Calculated properties

[r2SCAN-D4//PBE0-D3(BJ)] the gas-phase reaction SiH2(NMe2)2 → SiH3(NMe2) + MeN=CH2 (remark: not checked against measurements): reaction enthalpy at 298 K = 163.6 kJ/mol
[ωB97M-V//PBE0-D3(BJ)] gas-phase reaction CoCl2 + H2 → CoHCl + HCl (remark: not checked against measurements): reaction enthalpy at 298 K = 146.1 kJ/mol, Gibbs energy of reaction at 298 K and 1 bar = 138 kJ/mol, Gibbs energy of reaction at 500 K and 1 bar = 131 kJ/mol, Gibbs energy of reaction at 700 K and 1 bar = 125 kJ/mol
[r2SCAN-D4//ωB97X-D3(BJ)] gas-phase protolysis Ir(acac)(CO)2 + HI → IrI(CO)2 + Hacac, Hacac: acetylacetone (enol), acac: acetylacetonate (remark: the same calculation in ωB97M-V missed its lab check on transition metals' reaction enthalpies): reaction enthalpy at 298 K = 63.2 kJ/mol
[ωB97M-V//ωB97X-D3(BJ)] metathesis reaction TiI4(g) + SiH3N(CH3)2(g) → Ti(N(CH3)2)I3(g) + SiH3I(g) (remark: not checked against measurements): reaction enthalpy at 298 K = -15.9 kJ/mol, Gibbs energy of reaction at 100 °C and 1 bar = -19.9 kJ/mol, Gibbs energy of reaction at 200 °C and 1 bar = -21.1 kJ/mol, Gibbs energy of reaction at 300 °C and 1 bar = -22.3 kJ/mol, Gibbs energy of reaction at 400 °C and 1 bar = -23.6 kJ/mol
[CCSD(T)//PBE0-D3(BJ)] gas-phase reaction Y(OEt)3 → Y(OH)(OEt)2 + C2H4 (remark: not checked against measurements): reaction enthalpy at 298 K = 53.5 kJ/mol
[ωB97M-V//PBE0-D3(BJ)] gas-phase reaction Y(OEt)3 + H2O → Y(OH)(OEt)2 + EtOH (remark: not checked against measurements): reaction enthalpy at 298 K = 4.4 kJ/mol, Gibbs energy of reaction at 298 K and 1 bar = -2 kJ/mol, Gibbs energy of reaction at 500 K and 1 bar = -8 kJ/mol, Gibbs energy of reaction at 700 K and 1 bar = -14 kJ/mol
[ωB97M-V//PBE0-D3(BJ)] gas-phase reaction AsEt3 + H2O → AsEt2(OH) + C2H6 (remark: not checked against measurements): reaction enthalpy at 298 K = -25.4 kJ/mol, Gibbs energy of reaction at 298 K and 1 bar = -28 kJ/mol, Gibbs energy of reaction at 500 K and 1 bar = -30 kJ/mol, Gibbs energy of reaction at 700 K and 1 bar = -32 kJ/mol
[ωB97M-V//PBE0-D3(BJ)] gas-phase reaction Ir(cod)Cp → Ir(cod) + Cp, cod: 1,5-cyclooctadiene (remark: not checked against measurements): reaction enthalpy at 298 K = 482.2 kJ/mol